Relaxed structures from a DFT study of Se on Si's site at the 30° Shockley partial in Si (Fd-3m)

They can include metastable forms and reference structures, such as a clean host or a free molecule. Learned potentials proposed many of the starting structures, and made any amorphous part.

The defect in the dipole's cell (SeSi575), relaxed in r2SCAN:
576
Lattice="20.5541 -18.8822 0.9265 19.5229 18.8822 -0.7957 0 0 15.3992" pbc="T T T"
Si 11.993 9.025 -0.322
Si 16.505 5.889 -0.151
Si 25.397 6.666 -0.159
Si 25.37 9.016 -0.174
Si 14.23 9.813 -0.208
Si 27.575 9.822 -0.25
Si 14.251 12.185 -0.196
Si 16.558 3.533 -0.082
Si 23.247 3.527 -0.056
Si 23.186 5.88 -0.115
Si 18.731 6.668 -0.12
Si 18.709 9.025 -0.139
Si 20.933 9.807 -0.131
Si 20.938 12.164 -0.106
Si 23.158 12.949 -0.128
Si 16.494 12.957 -0.12
Si 23.19 15.306 -0.065
Si 21.037 2.74 -0.037
Si 16.543 15.318 -0.043
Si 18.787 16.107 -0.021
Si 12.384 -0.409 0.146
Si 18.934 -0.395 0.088
Si 14.558 0.39 0.073
Si 21.144 0.387 0.073
Si 12.426 -2.776 0.271
Si 25.786 -2.745 0.259
Se 32.159 -0.59 0.25
Si 28.068 -6.693 0.397
Si 10.291 -6.03 0.444
Si 10.287 -3.723 0.442
Si 30.279 -3.532 0.415
Si 30.299 -5.9 0.494
Si 8.053 -6.727 0.564
Si 32.55 -2.856 0.657
Si 5.874 -2.772 0.675
Si 5.944 -0.391 0.851
Si 3.776 0.408 0.943
Si 39.499 -0.407 1.087
Si 37.294 0.4 1.146
Si 4.059 2.762 1.166
Si 6.33 3.527 1.246
Si 6.376 5.891 1.321
Si 33.14 3.633 1.479
Si 33.15 5.968 1.489
Si 8.627 6.643 1.519
Si 28.719 6.707 1.629
Si 28.699 9.049 1.644
Si 10.876 9.835 1.577
Si 9.185 -0.621 1.721
Si 10.954 2.693 1.682
Si 30.976 2.813 1.721
Si 13.14 5.878 1.68
Si 15.357 9.033 1.729
Si 13.179 3.515 1.764
Si 26.581 3.532 1.811
Si 19.852 5.881 1.813
Si 26.523 5.887 1.753
Si 15.37 6.669 1.757
Si 22.07 6.663 1.808
Si 22.044 9.016 1.79
Si 17.59 9.812 1.78
Si 24.26 9.798 1.757
Si 24.256 12.148 1.778
Si 17.603 12.172 1.805
Si 19.833 12.956 1.826
Si 17.691 2.745 1.866
Si 24.379 2.741 1.866
Si 19.91 3.526 1.874
Si 19.877 15.314 1.896
Si 22.105 16.106 1.882
Si 15.608 -0.398 2.046
Si 22.309 -0.399 1.985
Si 29.113 -0.348 2.019
Si 11.248 0.368 2.042
Si 17.816 0.392 2.008
Si 24.524 0.387 1.952
Si 17.946 -16.114 2.108
Si 20.177 -15.319 2.085
Si 20.193 -3.531 2.116
Si 15.733 -2.751 2.132
Si 22.413 -2.751 2.121
Si 20.235 -12.961 2.158
Si 22.467 -12.178 2.171
Si 15.834 -12.143 2.212
Si 15.831 -9.796 2.236
Si 22.49 -9.817 2.2
Si 18.046 -9.018 2.198
Si 24.723 -9.039 2.246
Si 18.025 -6.666 2.184
Si 24.72 -6.674 2.225
Si 13.576 -5.901 2.249
Si 20.243 -5.885 2.173
Si 13.534 -3.549 2.197
Si 26.937 -3.517 2.22
Si 26.954 -5.886 2.3
Si 9.17 -2.881 2.332
Si 29.173 -2.702 2.302
Si 29.2 -9.857 2.402
Si 11.394 -9.06 2.359
Si 11.38 -6.722 2.378
Si 31.439 -6.665 2.459
Si 6.945 -5.955 2.505
Si 6.961 -3.617 2.549
Si 31.277 0.607 2.54
Si 33.668 -5.85 2.618
Si 33.708 -3.451 2.685
Si 7.252 0.366 2.698
Si 35.966 -2.72 2.788
Si 2.7 -0.407 2.86
Si 0.506 0.4 2.91
Si 35.998 -0.342 2.971
Si 33.776 0.553 3.226
Si 7.478 2.705 3.153
Si 34.185 2.855 3.406
Si 32.037 6.724 3.44
Si 9.75 3.431 3.538
Si 9.756 5.822 3.478
Si 11.994 9.028 3.528
Si 29.827 3.692 3.585
Si 29.806 6.008 3.563
Si 11.992 6.647 3.577
Si 14.225 9.836 3.629
Si 27.589 9.811 3.593
Si 14.235 12.216 3.635
Si 14.326 2.736 3.73
Si 27.686 2.759 3.741
Si 16.501 5.884 3.697
Si 23.195 5.88 3.729
Si 18.728 6.666 3.728
Si 25.406 6.671 3.682
Si 18.71 9.024 3.706
Si 25.376 9.022 3.671
Si 20.934 9.807 3.716
Si 20.945 12.165 3.738
Si 16.48 12.979 3.717
Si 23.168 12.95 3.717
Si 21.044 2.742 3.806
Si 16.553 3.526 3.768
Si 23.254 3.525 3.784
Si 16.521 15.345 3.785
Si 23.212 15.308 3.777
Si 18.765 16.119 3.824
Si 18.975 -0.393 3.922
Si 25.605 -0.397 3.908
Si 21.183 0.389 3.902
Si 27.804 0.393 3.85
Si 21.267 -16.115 3.999
Si 23.511 -15.322 4.023
Si 19.068 -2.747 4.03
Si 14.448 0.387 3.952
Si 16.884 -15.289 4.065
Si 23.574 -12.963 4.098
Si 16.92 -12.937 4.123
Si 19.14 -12.16 4.093
Si 19.152 -9.805 4.121
Si 21.376 -9.027 4.122
Si 21.36 -6.67 4.107
Si 16.91 -5.887 4.11
Si 23.587 -5.893 4.133
Si 16.859 -3.535 4.056
Si 23.545 -3.536 4.067
Si 12.42 -2.772 4.127
Si 25.77 -2.747 4.106
Si 12.233 -0.427 4.051
Si 25.817 -12.189 4.162
Si 25.845 -9.822 4.184
Si 14.719 -9.022 4.173
Si 14.699 -6.674 4.162
Si 12.514 -9.827 4.255
Si 28.086 -9.042 4.3
Si 28.096 -6.662 4.253
Si 10.248 -5.91 4.299
Si 10.228 -3.55 4.304
Si 30.35 -3.452 4.294
Si 8.05 -6.725 4.412
Si 30.333 -5.841 4.353
Si 5.916 -2.793 4.514
Si 32.619 -2.694 4.65
Si 6.126 -0.431 4.635
Si 3.917 0.391 4.74
Si 39.403 -0.391 4.916
Si 37.176 0.414 4.951
Si 30.918 0.647 4.977
Si 4.08 2.754 5.002
Si 6.345 3.518 5.077
Si 32.961 -0.387 5.174
Si 6.386 5.886 5.161
Si 33.118 3.684 5.329
Si 33.135 6.004 5.368
Si 8.633 6.643 5.363
Si 10.877 9.838 5.426
Si 10.927 2.679 5.547
Si 30.929 2.918 5.475
Si 13.132 5.867 5.531
Si 28.707 6.724 5.519
Si 28.694 9.061 5.514
Si 13.165 3.499 5.617
Si 26.512 5.898 5.607
Si 15.365 6.667 5.6
Si 15.355 9.034 5.565
Si 22.044 9.015 5.636
Si 17.589 9.813 5.621
Si 24.26 9.796 5.605
Si 24.253 12.145 5.63
Si 17.603 12.176 5.637
Si 17.697 2.745 5.71
Si 24.364 2.744 5.721
Si 19.914 3.526 5.719
Si 26.561 3.544 5.657
Si 19.855 5.881 5.658
Si 22.072 6.662 5.651
Si 19.836 12.957 5.665
Si 19.884 15.316 5.726
Si 22.114 16.109 5.716
Si 15.643 -0.398 5.85
Si 28.96 -0.352 5.79
Si 17.842 0.393 5.827
Si 24.488 0.39 5.827
Si 20.174 -15.321 5.94
Si 22.282 -0.398 5.853
Si 17.941 -16.113 5.967
Si 20.233 -12.961 6.009
Si 22.464 -12.175 6.024
Si 18.023 -6.663 6.039
Si 20.241 -5.884 6.026
Si 13.54 -3.551 6.045
Si 20.189 -3.53 5.968
Si 15.739 -2.751 5.973
Si 22.407 -2.751 5.973
Si 11.095 0.348 5.992
Si 15.831 -12.135 6.067
Si 15.83 -9.79 6.091
Si 22.489 -9.815 6.051
Si 18.046 -9.014 6.051
Si 24.723 -9.036 6.097
Si 24.719 -6.672 6.074
Si 13.581 -5.903 6.092
Si 26.952 -5.882 6.149
Si 26.925 -3.515 6.069
Si 29.157 -2.692 6.146
Si 29.204 -9.856 6.25
Si 11.392 -9.059 6.185
Si 11.383 -6.723 6.179
Si 31.449 -6.661 6.313
Si 9.145 -2.872 6.31
Si 6.939 -5.959 6.359
Si 6.944 -3.622 6.426
Si 33.691 -5.891 6.5
Si 33.731 -3.522 6.574
Si 2.747 -0.402 6.636
Si 7.089 0.392 6.649
Si 35.991 -2.753 6.664
Si 0.543 0.402 6.686
Si 36.162 -0.391 6.932
Si 9.142 -0.619 6.963
Si 7.448 2.722 7.022
Si 33.973 0.437 7.103
Si 34.163 2.801 7.203
Si 9.748 5.826 7.33
Si 32.022 6.756 7.307
Si 9.734 3.438 7.393
Si 29.837 3.601 7.444
Si 29.822 5.948 7.425
Si 11.988 6.644 7.426
Si 11.996 9.023 7.375
Si 27.573 9.826 7.446
Si 16.508 5.888 7.54
Si 25.393 6.67 7.536
Si 25.368 9.02 7.523
Si 14.237 9.805 7.483
Si 14.264 12.172 7.492
Si 14.34 2.735 7.576
Si 27.662 2.775 7.59
Si 16.561 3.532 7.614
Si 23.242 3.528 7.638
Si 23.184 5.882 7.582
Si 18.734 6.668 7.575
Si 18.711 9.026 7.552
Si 20.935 9.807 7.564
Si 20.938 12.165 7.585
Si 23.159 12.949 7.567
Si 16.504 12.952 7.57
Si 16.563 15.311 7.637
Si 23.19 15.306 7.628
Si 27.82 0.426 7.696
Si 21.033 2.742 7.659
Si 18.804 16.106 7.673
Si 21.284 -16.117 7.84
Si 12.385 -0.41 7.846
Si 18.936 -0.393 7.783
Si 25.624 -0.394 7.759
Si 14.561 0.389 7.772
Si 21.145 0.388 7.762
Si 16.863 -15.304 7.914
Si 23.526 -15.327 7.862
Si 23.58 -12.966 7.941
Si 19.135 -12.168 7.944
Si 16.85 -3.53 7.909
Si 23.54 -3.535 7.918
Si 19.06 -2.746 7.882
Si 16.913 -12.948 7.976
Si 25.824 -12.197 8.006
Si 19.15 -9.81 7.97
Si 25.847 -9.827 8.031
Si 14.712 -9.019 8.027
Si 21.374 -9.029 7.973
Si 14.689 -6.671 8.017
Si 21.36 -6.672 7.956
Si 16.901 -5.883 7.963
Si 23.586 -5.893 7.983
Si 12.427 -2.776 7.971
Si 25.764 -2.745 7.957
Si 12.493 -9.788 8.117
Si 28.085 -9.046 8.147
Si 28.091 -6.665 8.102
Si 10.292 -6.031 8.144
Si 10.287 -3.723 8.142
Si 30.331 -3.45 8.142
Si 30.325 -5.842 8.2
Si 8.051 -6.725 8.262
Si 5.875 -2.775 8.37
Si 32.6 -2.714 8.499
Si 5.938 -0.393 8.539
Si 3.769 0.408 8.626
Si 39.57 -0.41 8.756
Si 37.393 0.401 8.8
Si 4.06 2.76 8.862
Si 6.33 3.525 8.943
Si 32.806 -0.372 8.965
Si 6.376 5.89 9.019
Si 33.117 3.631 9.161
Si 33.135 5.967 9.199
Si 8.627 6.641 9.217
Si 28.698 6.74 9.345
Si 10.878 9.83 9.272
Si 9.18 -0.621 9.419
Si 10.953 2.691 9.381
Si 30.911 2.895 9.384
Si 13.142 5.873 9.377
Si 15.365 9.017 9.419
Si 28.688 9.073 9.354
Si 13.179 3.511 9.462
Si 26.553 3.55 9.517
Si 19.852 5.883 9.513
Si 26.508 5.903 9.458
Si 15.375 6.659 9.451
Si 22.071 6.663 9.508
Si 22.043 9.017 9.489
Si 17.596 9.804 9.475
Si 24.259 9.799 9.458
Si 24.254 12.149 9.477
Si 17.613 12.162 9.496
Si 19.841 12.95 9.523
Si 17.693 2.747 9.565
Si 24.357 2.747 9.571
Si 19.912 3.527 9.575
Si 19.89 15.307 9.59
Si 22.114 16.105 9.58
Si 15.614 -0.396 9.746
Si 22.279 -0.398 9.692
Si 28.834 -0.374 9.676
Si 11.245 0.366 9.741
Si 17.823 0.394 9.709
Si 24.479 0.393 9.666
Si 17.972 -16.113 9.801
Si 20.194 -15.315 9.781
Si 20.186 -3.532 9.817
Si 22.403 -2.752 9.822
Si 15.735 -2.749 9.833
Si 20.244 -12.959 9.855
Si 22.473 -12.178 9.87
Si 15.826 -12.146 9.916
Si 15.827 -9.799 9.939
Si 22.49 -9.818 9.899
Si 18.043 -9.02 9.898
Si 24.722 -9.041 9.945
Si 18.021 -6.668 9.885
Si 24.713 -6.679 9.923
Si 20.239 -5.887 9.873
Si 13.534 -3.545 9.898
Si 26.907 -3.528 9.92
Si 13.576 -5.897 9.951
Si 26.944 -5.892 9.999
Si 9.168 -2.881 10.032
Si 29.13 -2.706 9.998
Si 30.894 0.629 9.958
Si 29.202 -9.859 10.099
Si 11.389 -9.049 10.071
Si 11.378 -6.713 10.085
Si 31.453 -6.67 10.152
Si 6.944 -5.957 10.207
Si 6.959 -3.617 10.248
Si 33.703 -5.918 10.332
Si 33.752 -3.555 10.39
Si 7.24 0.364 10.395
Si 36.016 -2.778 10.492
Si 2.72 -0.409 10.557
Si 0.535 0.399 10.605
Si 36.308 -0.425 10.7
Si 34.16 0.399 10.731
Si 7.473 2.702 10.852
Si 34.209 2.77 11.018
Si 32.034 6.719 11.148
Si 9.747 3.426 11.237
Si 9.753 5.816 11.176
Si 11.995 9.015 11.223
Si 29.801 3.717 11.282
Si 29.795 6.027 11.27
Si 11.991 6.637 11.274
Si 14.237 9.79 11.33
Si 27.585 9.815 11.308
Si 14.263 12.151 11.333
Si 14.326 2.736 11.43
Si 27.665 2.767 11.438
Si 16.502 5.884 11.399
Si 23.192 5.882 11.436
Si 18.729 6.665 11.43
Si 25.402 6.674 11.394
Si 18.71 9.023 11.409
Si 25.373 9.025 11.377
Si 20.935 9.806 11.418
Si 20.946 12.164 11.441
Si 16.499 12.941 11.422
Si 23.168 12.95 11.42
Si 21.042 2.743 11.513
Si 16.553 3.526 11.47
Si 23.251 3.527 11.497
Si 16.555 15.3 11.487
Si 23.212 15.308 11.481
Si 18.79 16.102 11.527
Si 18.975 -0.391 11.632
Si 25.544 -0.399 11.632
Si 21.183 0.391 11.621
Si 27.717 0.399 11.581
Si 21.276 -16.116 11.699
Si 16.889 -15.31 11.749
Si 23.518 -15.323 11.723
Si 19.068 -2.746 11.733
Si 14.449 0.387 11.652
Si 16.923 -12.953 11.819
Si 23.576 -12.964 11.798
Si 19.141 -12.169 11.79
Si 19.149 -9.812 11.819
Si 21.373 -9.032 11.821
Si 21.355 -6.675 11.806
Si 16.91 -5.887 11.811
Si 23.58 -5.898 11.832
Si 16.858 -3.535 11.758
Si 23.531 -3.542 11.768
Si 12.419 -2.77 11.828
Si 25.749 -2.748 11.807
Si 12.232 -0.425 11.75
Si 25.819 -12.191 11.862
Si 25.845 -9.824 11.883
Si 14.718 -9.023 11.875
Si 14.699 -6.673 11.864
Si 28.094 -6.668 11.947
Si 12.514 -9.83 11.962
Si 28.085 -9.047 11.996
Si 10.245 -5.904 12.003
Si 30.334 -5.852 12.038
Si 10.225 -3.545 12.006
Si 30.348 -3.463 11.973
Si 8.047 -6.72 12.12
Si 5.916 -2.793 12.217
Si 32.637 -2.744 12.296
Si 6.122 -0.431 12.342
Si 30.968 0.601 12.401
Si 3.912 0.389 12.452
Si 33.041 -0.409 12.579
Si 39.493 -0.41 12.644
Si 37.302 0.392 12.692
Si 4.078 2.752 12.706
Si 6.343 3.515 12.779
Si 6.383 5.882 12.861
Si 33.144 3.594 12.982
Si 33.15 5.94 13.044
Si 30.948 2.845 13.102
Si 8.63 6.636 13.062
Si 10.875 9.823 13.119
Si 10.925 2.679 13.247
Si 13.131 5.866 13.233
Si 28.715 6.71 13.241
Si 28.697 9.051 13.225
Si 13.164 3.499 13.318
Si 26.516 5.892 13.316
Si 15.365 6.661 13.308
Si 15.357 9.025 13.278
Si 22.042 9.016 13.341
Si 17.591 9.806 13.33
Si 24.257 9.797 13.31
Si 24.251 12.146 13.335
Si 29.035 -0.362 13.416
Si 17.695 2.746 13.414
Si 24.372 2.741 13.431
Si 19.913 3.528 13.424
Si 26.572 3.538 13.373
Si 19.853 5.882 13.363
Si 22.07 6.663 13.357
Si 17.607 12.167 13.353
Si 19.838 12.952 13.373
Si 19.887 15.31 13.44
Si 22.116 16.107 13.424
Si 17.84 0.394 13.533
Si 20.18 -15.321 13.639
Si 15.642 -0.398 13.552
Si 22.29 -0.398 13.578
Si 24.5 0.389 13.572
Si 17.952 -16.121 13.659
Si 20.235 -12.963 13.708
Si 22.465 -12.177 13.723
Si 22.488 -9.817 13.75
Si 18.044 -9.022 13.75
Si 18.021 -6.669 13.739
Si 20.239 -5.887 13.726
Si 13.539 -3.551 13.746
Si 20.189 -3.532 13.671
Si 15.738 -2.751 13.674
Si 22.408 -2.752 13.679
Si 11.093 0.349 13.692
Si 15.831 -12.153 13.758
Si 15.828 -9.803 13.788
Si 24.721 -9.039 13.796
Si 24.716 -6.675 13.771
Si 13.58 -5.903 13.792
Si 26.949 -5.888 13.841
Si 26.921 -3.519 13.758
Si 29.156 -2.708 13.821
Si 29.2 -9.866 13.947
Si 11.392 -9.06 13.887
Si 11.382 -6.724 13.88
Si 31.441 -6.682 14.001
Si 9.144 -2.87 14.012
Si 6.937 -5.956 14.065
Si 6.943 -3.619 14.13
Si 33.699 -5.954 14.172
Si 33.753 -3.603 14.196
Si 36.003 -2.801 14.348
Si 2.751 -0.404 14.364
Si 0.549 0.395 14.434
Si 7.088 0.393 14.353
Si 34.024 0.374 14.547
Si 36.202 -0.447 14.612
Si 9.142 -0.618 14.665
Si 7.447 2.722 14.723
Si 34.145 2.744 14.906
Si 9.747 5.827 15.031
Si 32.04 6.723 14.984
Si 9.734 3.439 15.094
Si 29.902 3.502 15.139
Si 29.857 5.876 15.118
Si 11.987 6.646 15.128
Si 14.338 2.736 15.277
Si 27.704 2.745 15.288
Si 27.986 0.406 15.415
Si 21.278 -16.119 15.546
Si 25.733 -0.392 15.47
Si 16.849 -15.336 15.605
Si 23.521 -15.33 15.566
Si 23.575 -12.971 15.643
Si 19.129 -12.179 15.641
Si 16.85 -3.533 15.609
Si 23.554 -3.531 15.618
Si 19.06 -2.748 15.583
Si 16.904 -12.969 15.67
Si 25.818 -12.205 15.707
Si 19.148 -9.818 15.669
Si 25.838 -9.838 15.731
Si 14.713 -9.027 15.722
Si 21.373 -9.032 15.672
Si 14.688 -6.677 15.714
Si 21.364 -6.673 15.656
Si 16.9 -5.886 15.662
Si 23.592 -5.891 15.683
Si 12.5 -9.813 15.804
Si 28.075 -9.065 15.845
